Calculated properties

| compound | symmetry | case | theory | remark | ordinary R_H at 295 K (low-field limit, negative if electron-like) [×10⁻¹⁰ m³/C] |
|---|---|---|---|---|---|
| A15 Nb3Si | Pm-3n, #223 | r2SCAN lattice parameters and atomic positions | HSE06 + Boltzmann transport with a constant mean free path | the same calculation in r2SCAN missed its lab check; the lattice has imaginary phonons at 295 K in one or more functionals | 1.59 |